Simulation summary

compound  system  functional  remark  result
GaN(10-10) slab with each top Ga terminated by a single NH₂ and each top N by a single H  S atom (in SH; bonded to H, and to Ga of the surface; accepting 2 H bonds from N, donating an H bond to N) of the adsorbed product of the step NH2* + H2S → SH* + NH3, coverage 1.01 per nm²  HSE06 ΔSCF on r2SCAN+rVV10 geometries  its lab check passed, but had no case like this; the product may have lower forms  S 2p3/2 binding energy (referenced to the vacuum level of the adsorbate-free surface, calibrated to one measured line) 166.18 eV
hydroxylated rutile SnO2(110), with 4.7 terminal OH and 4.7 bridging OH per nm²  S atom (in CH3O3S; bonded to 3 O and C; accepting an H bond from O) of the adsorbed product of the step OH* + MeSO3H → O3SMe* + H2O, coverage 0.78 per nm²  HSE06 ΔSCF on r2SCAN+rVV10 geometries  its lab check passed, but had no case like this; the product may have lower forms  S 2p3/2 binding energy (referenced to the vacuum level of the adsorbate-free surface, calibrated to one measured line) 173.77 eV
sphalerite-type ZnS(110) with one H₂S for each top-layer Zn, one third of them dissociated into SH and H  surface S atom (bonded to H and Zn; accepting an H bond from O, donating an H bond to S; 0.1 Å above the adsorbate-free surface's top heavy atom) beside reacted O3 (split into HO2 (with H from the slab, on S) and HOS (with SH from the slab, on Zn)), coverage 0.82 per nm²  PBEsol ΔSCF on r2SCAN+rVV10 geometries  its lab check passed, but had no case like this; the surface is metastable, as it has a lower form; other products may be lower  S 2p3/2 binding energy (referenced to the vacuum level of the adsorbate-free surface, calibrated to one measured line) 166.45 eV; S 2p3/2 chemical shift referenced to the substrate's own S 2p3/2 line -0.03 eV